Simulation summary

formula	space group	system	theory	electronic DOS in a window of about ±0.4 eV centered on the Fermi energy [states/eV per atom]
SrMg2PtGe	I4mm	neutral V_Ge center, 25-atom simulation cell	r²SCAN-L	0.409
Nb2AsP	Cm	Hf_Nb center (site 3 of 6), 16.7% Hf-doped	LDA	0.509